Computed values

Crystal & Space group & System & Method & Remark & Result \\
\hline
Ga$_4$AlN$_2$As$_3$ & R3m & - & DFT (r2SCAN) & - & formation enthalpy -0.28 eV atom⁻¹ \\
Mg2In2Se5 & P-3m1 & - & PBEsol+D3(BJ) & - & computed energy gap 0.54 eV \\
tetracyanoethylene & P2$_1$/c & at p = 1 GPa & r²SCAN+D3(BJ) & - & longest C–neighbour distance in the first coordination sphere 1.416 angstrom; change in cell volume -7.488 % \\
ordered MgBr$_{0.5}$I$_{1.5}$ & Pm & - & r²SCAN+rVV10 & - & m$_h$* (harmonic average over directions) 0.707 m_0 \\
ZrRu$_4$Al$_3$ intermetallic & P4/mmm & - & DFT (LDA) & - & V/N 13.9 Å³ per atom \\
bismuth thallium fluoride (BiTlF$_6$) & R-3 & +1.2% (10-10) biaxial strain & PBE0 & - & computed energy gap 4.31 eV \\
barium magnesium platinum silicide (BaMgPt$_2$Si) & I-4m2 & - & PET-MAD-S 1.6 (machine-learned potential) & - & shear modulus (VRH average) 31.65 GPa; modulus of elasticity (Hill average) 84.20 GPa; single-crystal elastic constant C11 136.0 GPa; single-crystal elastic constant C12 54.62 GPa; single-crystal elastic constant C13 63.59 GPa; single-crystal elastic constant C33 110.4 GPa \\
ordered CrS$_{1.5}$Se$_{0.5}$ & P3m1 & at p = 2 GPa & LDA+U & - & lowest Γ-point phonon frequency excluding acoustic modes (imaginary reported as negative) 34.41 cm-1 \\
tantalum titanium carbide (TaTi$_3$C$_4$) & Pm-3m & - & MACE-MPA-0 (machine-learned potential) & - & longitudinal acoustic velocity (polycrystalline average) 8.941 km s⁻¹; transverse acoustic velocity v$_T$ in polycrystalline form 5.446 km s⁻¹; elastic-constant Debye temperature T$_D$ 819.8 K \\
Cs$_2$Ag$_2$ZrS$_3$Se & P1 & - & optB88-vdW & - & computed energy gap 1.99 eV \\
AlBAs2 & P-4m2 & -0.8% uniaxial strain along [001] & DFT (LDA) & - & computed minimum direct band gap 0.514 eV \\
KNaYScTe$_4$ & P2/m & - & DFT (PBEsol) & without LO-TO splitting & highest phonon wavenumber at q = 0 (without LO–TO splitting) 216 cm-1 \\
vanadium telluride (V$_2$Te) & I4/mmm & - & TM & - & formation enthalpy -0.05 eV atom⁻¹ \\
FeCo2AlC & P4/mmm & +2% biaxial strain in the (100) plane & MACE-MPA-0 (machine-learned potential) & without LO-TO splitting & highest phonon wavenumber at q = 0 (without LO–TO splitting) 601 cm-1 \\
scandium vanadium boride (ScV$_3$B$_8$) & P6/mmm & - & hybrid DFT (HSE06) & - & mean density of states in a window of roughly ±0.4 eV centred on E$_F$ 0.242 states/eV per atom \\
ScPtZn intermetallic & I4mm & - & PET-OMat-S (machine-learned potential) & without LO-TO splitting & highest phonon wavenumber at q = 0 (without LO–TO splitting) 266 cm-1 \\